Calculated properties

At the DFT-LDA level, Mg<sub>2</sub>Ag<sub>2</sub>BiSb (space group P-4m2, tetragonal) shows an atomic volume of 22.6 Å³/atom.